First-principles data

tetragonal MnCoZn2 (No. 123) by MACE-MPA-0 (machine-learned potential) => bulk modulus 143 GPa